When the (431) twin boundary in θ-CuAl2 is calculated with r²SCAN (remark: not checked against measurements), the W_sep is 2.09 J m-2.
When a junction of two bcc Mo(001) electrodes separated by O at 3.4 atoms per nm² (bottom layer named first, in-plane close-packed directions parallel) is calculated with RPBE (remark: the same calculation in r2SCAN missed its lab check; an idealized interface), the work of separation at the weakest cut is 4.39 J m-2.
We ran RPBE on the Σ9 (552)/(-1-12)[1-10] asymmetric tilt grain boundary in fcc Rh (remark: not checked against measurements) and found that its W_sep is 3.02 J m-2.
We ran r²SCAN on the bcc Mo(110)/fcc Cu(111) interface with 7.8 Cl atoms/nm² (lower crystal first, 11:14 ratio of surface cells, max. strain 1.7%, 4° between close-packed directions of adjacent crystals) (remark: this method missed its lab check; an idealized interface) and found that its work of separation at the weakest cut is 1.10 J m-2.
We ran GGA-PBEsol on the Si-terminated fluorite CoSi2(111)/C/Si-terminated fluorite CoSi2(111) junction with 8.2 C atoms/nm² (bottom layer named first, in-plane close-packed rows parallel, upper lead aligned with lower lead) (remark: the same calculation in r2SCAN missed its lab check; an idealized interface) and found that its work of separation at the weakest cut is 2.90 J m-2.
We ran r²SCAN on the Mo-terminated A15 Mo3Al(001) / 2.7 O atoms per nm² / AlMo2-terminated A15 Mo3Al(001) junction (bottom layer named first, in-plane close-packed directions parallel) (remark: this method missed its lab check; an idealized interface; it has moments that may be an artifact) and found that its work of separation at the weakest cut is 4.26 J m-2.
We ran r²SCAN on the Σ7 (321)[-111] symmetric tilt grain boundary in rock-salt ZrN (remark: not checked against measurements) and found that its W_sep is 2.70 J m-2.
We ran r²SCAN on the Σ37 (743)[-111] symmetric tilt grain boundary in bcc Nb (remark: not checked against measurements; may depend on the cell's size) and found that its W_sep is 4.23 J m-2.
When the Σ39 (111) twist grain boundary in diamond-cubic Si is calculated with r²SCAN (remark: not checked against measurements; the cut leaves faces that lie above the crystal's plain ones), the W_sep is 2.69 J m-2.
When the Σ5 (310)[001] symmetric tilt grain boundary in CsCl-type RhAl is calculated with r²SCAN (remark: not checked against measurements), the W_sep is 3.50 J m-2.
When a (32-52) twin in hexagonal close-packed ruthenium is calculated with r²SCAN (remark: not checked against measurements), the W_sep is 5.06 J m-2.
When the (221)[1-10] symmetric tilt grain boundary in MoSi2 with the C11b structure is calculated with GGA-PBEsol (remark: not checked against measurements), the W_sep is 3.44 J m-2.
When the (201)[010] symmetric tilt grain boundary in WSi2 with the C11b structure is calculated with RPBE (remark: not checked against measurements; a lower structure may exist), the W_sep is 3.03 J m-2.
We ran GGA-PBEsol on the Σ9 (221)[1-10] symmetric tilt grain boundary in bcc W (remark: not checked against measurements) and found that its W_sep is 5.15 J m-2.
We ran GGA-PBEsol on the (201) twin interface in NiSi (MnP type) (remark: not checked against measurements) and found that its W_sep is 3.97 J m-2.
We ran r²SCAN on an asymmetric Σ3 (441)//(225) tilt boundary about [1-10] in BCC Ta (remark: not checked against measurements; a lower structure may exist; may depend on the cell's size) and found that its W_sep is 4.57 J m-2.
When the hcp Ru(0001) / 14.3 O atoms per nm² / CsCl-type RuAl(110) junction (listed from the bottom up, matched at 15:8 surface cells, strained by up to 2%, close-packed rows parallel) is calculated with GGA-PBEsol (remark: the same calculation in r2SCAN missed its lab check; an idealized interface; a lower structure may exist), the work of separation at the weakest cut is 3.11 J m-2.
When the fcc Ir(001) / 6.8 N atoms per nm² / fcc Ir(001) junction (listed from the bottom up, close-packed rows parallel) is calculated with r²SCAN (remark: this method missed its lab check; an idealized interface), the work of separation at the weakest cut is 3.69 J m-2.
We ran GGA-PBEsol on the Σ = 33 (441)[1-10] symmetrical tilt GB in CsCl-type RuAl (remark: not checked against measurements; may not be converged) and found that its W_sep is 3.67 J m-2.
When the fcc Al(111)/Al(111) interface with 8 × 10¹⁴ N atoms/cm² between the two sides (bottom layer named first, in-plane close-packed rows parallel, upper lead aligned with lower lead) is calculated with GGA-PBEsol (remark: the same calculation in r2SCAN missed its lab check; an idealized interface; the parted faces rebuild), the work of separation at the weakest cut is 1.78 J m-2.
When a (21-34) twin in hexagonal close-packed titanium is calculated with r²SCAN (remark: not checked against measurements; r2SCAN puts another bulk phase lower; the boundary is a wide layer), the W_sep is 3.43 J m-2.
When the Σ51 (551)[1-10] symmetric tilt grain boundary in diamond-cubic Ge is calculated with HSE (remark: not checked against measurements), the W_sep is 2.01 J m-2.
We ran HSE on the Σ13 (510)[001] symmetric tilt grain boundary in diamond-cubic C (remark: not checked against measurements; a lower structure may exist; the cut leaves faces that lie above the crystal's plain ones) and found that its W_sep is 8.54 J m-2.
When the (11-26) twin interface in TaN (WC type) is calculated with GGA-PBEsol (remark: not checked against measurements), the W_sep is 4.41 J m-2.
We ran RPBE on hcp-Zr symmetric tilt GB, GB plane (10-11), tilt axis [1-210] (remark: not checked against measurements) and found that its W_sep is 2.84 J m-2.
We ran RPBE on a (131) twin boundary in C54-structured TiSi2 (axis convention a < b < c (shortest to longest)) (remark: not checked against measurements) and found that its W_sep is 2.66 J m-2.
When the Σ21[11-2](4-21) symmetrical tilt grain boundary in face-centered cubic copper is calculated with r²SCAN (remark: not checked against measurements), the W_sep is 2.93 J m-2.
When the coincidence interface of Si-terminated CoSi2(111) with Al-terminated α-Al2O3(0001) (commensurate 7:4 interface supercell, rotated 19.1°, Al2O3 strained 4.5%/4.5%) is calculated with GGA-PBEsol (remark: the same calculation in r2SCAN missed its lab check; an idealized interface; the partner is strained, as a thick film wouldn't be; its electronic or magnetic state is unsure; a thicker oxide gives another form and work of separation), the work of separation with each face keeping its interfacial atoms is 0.89 J m-2.
When the (101)/[010] symmetric tilt GB of rutile TiO2 is calculated with GGA-PBEsol (remark: not checked against measurements; may depend on the cell's size; a lower structure may exist), the W_sep is 2.27 J m-2.
When the D513 Ni2Al3(11-20) / 7.4 Cl atoms per nm² / D513 Ni2Al3(11-20) junction (listed from the bottom up, close-packed rows parallel) is calculated with RPBE (remark: the same calculation in r2SCAN missed its lab check; an idealized interface; a lower structure may exist), the work of separation at the weakest cut is 0.46 J m-2.
When the Σ53 (6-41)[11-2] symmetric tilt grain boundary in CsCl-type IrAl is calculated with r²SCAN (remark: not checked against measurements), the W_sep is 3.04 J m-2.
We ran RPBE on hcp-Os symmetric tilt GB, GB plane (10-14), tilt axis [1-210] (remark: not checked against measurements) and found that its W_sep is 4.58 J m-2.